bis(N,N'-diisopropylacetamidinato)cobalt adsorbed on α-cristobalite SiO2(101) with 4.9 single silanols per nm², coverage 0.61 per nm², intact | RPBE-D3//r²SCAN+rVV10 (remark: the same calculation in r2SCAN+rVV10 missed its lab check) | adsorbate binding energy Eb (more negative = stronger binding): -1.15 eV
GeH4 on the chlorinated monoclinic HfO2 (-111) surface (Cl: 2.3 terminal, 6.9 bridging per nm²), coverage 0.76 per nm², intact | RPBE-D3//r²SCAN+rVV10 (remark: not checked against measurements) | adsorbate binding energy Eb (more negative = stronger binding): -0.22 eV
H2S precursor or reactant on an unpassivated α-Al2O3(1-102) surface, coverage 0.82 per nm², intact | ωB97M-V//r²SCAN+rVV10 (remark: not checked against measurements; at best metastable, as a reacted form is lower in r2SCAN+rVV10) | adsorbate binding energy Eb (more negative = stronger binding): -0.81 eV
GaMe3 adsorbed on bare Si(100), with buckled dimers (p(2×2)), coverage 0.85 per nm², intact | HSE06-D3//r²SCAN+rVV10 (remark: the same calculation in r2SCAN+rVV10 missed its lab check; at best metastable, as a reacted form is lower in r2SCAN+rVV10) | adsorbate binding energy Eb (more negative = stronger binding): -0.61 eV
CH3C(CH3)NH(ads) on Mo(321) | r²SCAN+rVV10//rev-vdW-DF2 (remark: the same calculation in rev-vdW-DF2 missed its lab check) | adsorption energy ΔE_ads (exothermic negative): -2.60 eV | reaction energy to form it from the gases CH4, NH3 and H2: 0.92 eV